Simulation summary

Formula; Symmetry; Method; Result
RbPuTe₄ (rubidium plutonium telluride); P4/nbm; r2SCAN+rVV10; "mean Bader charge (Rb) 0.79 e; mean Bader charge (Pu) 1.57 e; mean Bader charge (Te) -0.59 e"
Ti2NiCu; Pmm2; DFT-r2SCAN; "mean Bader charge (Ti) 1.23 e; mean Bader charge (Ni) -1.31 e; mean Bader charge (Cu) -1.15 e"